Calculated properties

When the band of the bend of CH bonded to two C and Co (the 3rd highest in wavenumber of 3 such; 2 modes per cell) at the reacting site after the step aniline → NHPh* + H* (aniline dissociates at a bond to H) on bare cobalt (0001) substrate (0.8 nm² cell) is calculated with rev-vdW-DF2 (remark: such values missed their lab check in r2SCAN+rVV10; the product may have lower forms), the intensity-weighted average harmonic wavenumber is 731 cm^-1.

We ran PBEsol on randomly placed Ru atoms on Cu sites in tetragonal copper dialuminide (space group I4/mcm) (6.2 per 100 lattice sites, or 19% of the Cu sites) and found that its shortest Ru–Ru distance is 2.52 angstrom, its closest Ru···Cu contact is 2.45 angstrom, its closest Ru···Al contact is 2.48 angstrom, its shortest Cu–Cu distance is 2.30 angstrom, its closest Cu···Al contact is 2.50 angstrom and its shortest Al–Al distance is 2.68 angstrom.

When the $\mathrm{P_{Si}}$–$\mathrm{Hf_{Si}}$ pair in β-trisilicon tetranitride (space group P6$_{3}$/m) (charge 0, spin 1/2, about C1 symmetry, nucleus: Si with 4 N at 1.73 to 1.74 Å, 4.61 Å from the atom with the most spin) is calculated with HSE06 (remark: this charge is never the stable one; the isotropic part lacks core polarization), the ²⁹Si a$_{iso}$ is -62.3 MHz and the ²⁹Si dipolar hyperfine coupling T (A∥ = a$_{iso}$ + 2T) is -3.90 MHz.

When an ordered monolayer of the phosphonic acid C8H19O3P (R-PO(OH)2 → RPO3H* + H*, R = octyl, H* on a surface anion) on pristine α-Al$_{2}$O$_{3}$(1$\bar{1}$02) (4.11 molecules per nm², 1 per cell) is calculated with rev-vdW-DF2 (remark: this kind of calculation missed its lab check; such tilts were far too large), the chain tilt with respect to the substrate normal is 45 °.

We ran HSE06 on r²SCAN geometries on a Ga atom (bonded to 5 O; 3.59 Å from the defect) at an O vacancy holding one H (charge -1; as H on metal; the missing O was bonded to 1 In and 2 Ga; nearest metals Ga at 1.8 Å, In at 2.1 Å, Ga at 2.4 Å, In at 3.0 Å and Ga at 3.6 Å) in In-Ga-O in the amorphous phase (In:Ga at. ratio 1:2) (remark: such values missed their lab check; a learned potential made the glass; it may ionize in a larger cell; metals trap two of the electrons, and in HSE06 such forms are almost never as stable as charge +1) and found that its ⁷¹Ga quadrupolar coupling constant C_Q is 11.3 MHz.

When a Ga atom (in C2H6Ga; bonded to 2 C, and to 2 O of the surface) of the adsorbed product of the step O-H* + GaMe3 → O-GaMe2* + CH4 on (2×1)-reconstructed Si(100) surface with one Si–OH and one Si–H per dimer, all Si–OH on the same side of the row (coverage 0.85 per nm²) is calculated with r²SCAN ΔSCF on r²SCAN+rVV10 geometries (remark: not checked against measurements; the surface is metastable, as it has a lower form; the product may have lower forms), the Ga 2p3/2 CLS (ref. Ga bound to 3 C in GaMe3 gas) is -1.30 eV, the ΔE$_{IS}$(Ga 2p3/2) relative to Ga bonded to 3 C in gaseous GaMe3 is -0.06 eV and the screening part of the Ga 2p3/2 shift with respect to Ga bonded to 3 C in gaseous trimethylgallium is -1.24 eV.

We ran r²SCAN with semicore states on an O atom (bonded to 2 In and 2 Zn at 1.96 to 2.20 Å) in In-Zn-O in the amorphous phase (In:Zn at. ratio 1:2) (defect-free, quenched sample 3) (remark: such values missed their lab check; a learned potential made the glass) and found that its ¹⁷O quadrupole coupling constant (C_Q) is 2.55 MHz.

When (Si2O)≡Si• + F near the interface of Hf$_{0.5}$Zr$_{0.5}$O$_{2}$/SiO$_{2}$ on Si(001) (0.5 Å into the Si from interface 4, the lower (001) face of Si against SiO2) is calculated with HSE06 (remark: one site in one model), the M$_{tot}$ (spin) for charge state 0 is 0.00 μ_B, the nearest-neighbour distance of the F atom (F–Si), q = 0 is 1.597 angstrom and the atomic charge of F in the intrinsic atomic orbital basis, charge state 0 is -0.54 e.

We ran transition-state theory on PBEsol on a single Fe adatom at a B step (with a triangular microfacet) of Ru(0001) (remark: the same calculation in r2SCAN+rVV10 missed its lab check on barriers) and found that its hopping rate per path along the step edge, at its foot, at 25 °C is 3000 s⁻¹, its hopping rate per path along the step edge, at its foot, at 100 °C is 190000 s⁻¹, its hopping rate per path along the step edge, at its foot, at 250 °C is 2.1e+07 s⁻¹ and its hopping rate per path along the step edge, at its foot, at 400 °C is 2.8e+08 s⁻¹.

When the $\mathrm{K_{i}}$–$\mathrm{B_{Si}}$ pair in low quartz (silicon(IV) oxide) (charge +1, spin 1/2, about C1 symmetry, nucleus: B with 3 O at 1.35 to 1.38 Å, part of the defect, 2.79 Å from the atom with the most spin) is calculated with r²SCAN on HSE06 geometries (remark: in a test radical the isotropic part was over 25% off the all-electron value), the a$_{iso}$(¹¹B) is -0.46 MHz and the A$_{dip}$(¹¹B) (A∥ = A$_{iso}$ + 2A_dip) is 0.98 MHz.

When one impact of a neutral 25 eV Ar atom on 4H-SiC(0001) with one H on each top Si atom (incident along the normal, aimed at a point 0.1 Å from the highest Si atom, on a line that passes 0.10 Å from H 1.5 Å above the top and 0.10 Å from Si at the top, slab at 0 K) is calculated with PBEsol on r²SCAN geometries (remark: not checked against measurements; one trajectory, not a mean), the energy of the relaxed post-impact slab and all outgoing species at rest, relative to the initial slab plus the isolated projectile is 3.91 eV.

We ran HSE06 on r²SCAN geometries on a Zn atom (bonded to 4 O; 3.21 Å from the defect) at interstitial H (charge +1; as a hydroxyl; nearest metals Ga at 2.3 Å, In at 2.7 Å, In at 2.7 Å, In at 2.9 Å and In at 2.9 Å) in amorphous In-Ga-Zn oxide (In:Ga:Zn = 3:1:2) (remark: such values missed their lab check; a learned potential made the glass; includes a lasting rearrangement of the glass) and found that its ⁶⁷Zn C_Q is -23.8 MHz.